DFT results

At the HSE06 level, the P$_{\mathrm{Si}}$-B$_{\mathrm{C}}$ associate in 4H-silicon carbide (4H polytype, charge +1, spin 1/2, on the quasi-cubic site of C and the quasi-cubic site of Si, about C1 symmetry, nucleus: Si with 4 C at 1.88 to 1.91 Å, 4.78 Å from the atom with the most spin, mean of 2 alike) (remark: rough, as it's sensitive to the k-mesh; the isotropic part lacks core polarization) shows an isotropic HFCC of ²⁹Si of 10.7 MHz and a b(²⁹Si) (A∥ = a + 2b) of -3.48 MHz. According to DD-PBE0 on HSE06 geometries, the Fe$_{\mathrm{i}}$-Au$_{\mathrm{Si}}$ associate in diamond cubic silicon (charge -1, spin 2, about Cs symmetry, nucleus: Si with 3 Si at 2.33 to 2.34 Å, 1 Au at 2.41 Å and 1 Fe at 2.88 Å, 2.88 Å from the atom with the most spin) (remark: the ground state is unsure; the isotropic part lacks core polarization) has an isotropic HFCC of ²⁹Si of -14.0 MHz and a b(²⁹Si) (A∥ = a + 2b) of -1.30 MHz.